Q: What does r²SCAN give for Ag3GeP7 [No. 11]?
A: The mh* (∥ b) is 0.37 m_e, the hole effective mass at 2° from [10−1] is 0.74 m_e and the effective mass of holes in the [101] direction is 1.2 m_e.

Task: estimate the r²SCAN result for Mn4Pd5Au [C2/m].
Answer: NN Mn–Pd separation 2.66 angstrom and NN Pd–Au separation 2.74 angstrom

Task: estimate the r²SCAN result for Sr2IrCuIn4 [No. 38].
Answer: real dielectric function ε1(633 nm) -2.6 and absorptive part ε2 of the complex permittivity for 633 nm light 14

Task: estimate the r2SCAN+U+rVV10 result for BaPb2MnCl8 [No. 10].
Answer: CBM effective mass 0.82 m_e

Q: What does r²SCAN give for Co2AuZn3 [Cmmm]?
A: The Co 3d partial density of states at the Fermi level per eV per Co atom is 0.28, the Au 5d partial density of states at the Fermi level per eV per Au atom is 0.053 and the Zn 3d partial density of states at the Fermi level per eV per Zn atom is 0.005.

Task: estimate the r²SCAN result for WMoNi2P4 [P-6m2].
Answer: ⟨V_Bader⟩(W) 13.9 Å^3, ⟨V_Bader⟩(Mo) 13.6 Å^3, ⟨V_Bader⟩(Ni) 9.8 Å^3 and ⟨V_Bader⟩(P) 15.0 Å^3

Task: estimate the r2SCAN shifted to the HSE06 gap result for TlAgTeF6 [P3].
Answer: no(589 nm) 1.77 and refractive index n in the crystallographic c direction at λ = 589 nm 1.69

Task: estimate the r2SCAN+rVV10 result for AgIO2F2 [Cmcm].
Answer: number of electrons in occupied 4d states per Ag atom 9.9, occupied Ag 4d band center relative to the valence band maximum -1.26 eV, number of electrons in occupied 5p states per I atom 2.1, occupied I 5p band center relative to the valence band maximum -6.34 eV, number of electrons in occupied 2p states per O atom 4.8 and occupied O 2p band center relative to the valence band maximum -3.58 eV

Task: estimate the r²SCAN result for PdPt4Au4 [I4/mmm].
Answer: Drude plasma energy ħΩ_p 5.96 eV, rms band velocity at the Fermi level 5.19 ×10⁵ m/s, ρ0λ product 8.15 ×10⁻¹⁶ Ω m², smallest principal plasma frequency 5.69 eV, Drude plasma energy (maximum over directions) 6.47 eV and resistivity–mean free path product along the best axis 7.02 ×10⁻¹⁶ Ω m²

Q: What does r²SCAN give for CrMn2Ru5 [No. 8]?
A: The second-order elastic constant C46 is -0.5 GPa.

Task: estimate the r2SCAN+rVV10 result for Rb8I3BrCl4 [No. 166].
Answer: number of electrons in occupied 4p states per Rb atom 6.0, occupied Rb 4p band center relative to the valence band maximum -9.32 eV, number of electrons in occupied 5p states per I atom 5.7, occupied I 5p band center relative to the valence band maximum -0.42 eV, number of electrons in occupied 4p states per Br atom 5.8 and occupied Br 4p band center relative to the valence band maximum -0.78 eV

Q: What does r²SCAN give for Mg5In4 [I4/mmm]?
A: The second-order elastic constant C11 is 66.7 GPa, the second-order elastic constant C12 is 37.1 GPa, the second-order elastic constant C13 is 31.3 GPa, the second-order elastic constant C33 is 79.8 GPa, the second-order elastic constant C44 is 14.0 GPa and the second-order elastic constant C66 is 10.3 GPa.

Task: estimate the r²SCAN result for Cr4Ni [No. 69].
Answer: DOS(EF) 0.56 per eV per atom

Q: What does r2SCAN+rVV10 give for Y3InO [No. 1]?
A: The Drude plasma energy ħΩ_p is 1.31 eV, the rms band velocity at the Fermi level is 1.96 ×10⁵ m/s, the ρ0λ product is 59.7 ×10⁻¹⁶ Ω m², the smallest principal plasma frequency is 1.12 eV, the Drude plasma energy (maximum over directions) is 1.48 eV and the resistivity–mean free path product along the best axis is 50.9 ×10⁻¹⁶ Ω m².

Task: estimate the r2SCAN+U result for apatite-type Ba5Mn3O12F.
Answer: effective valence band density of states (300 K) 3.9e+20 per cm³, E(VB) − E(VB−1) in the spin channel of the valence-band maximum 0.00 eV and absolute energy difference between the majority- and minority-spin VBMs 0.03 eV

Task: estimate the r2SCAN+U+rVV10 result for Fr2VI6 [No. 166].
Answer: ⟨V_Bader⟩(Fr) 41.9 Å^3, ⟨V_Bader⟩(V) 11.5 Å^3 and ⟨V_Bader⟩(I) 46.4 Å^3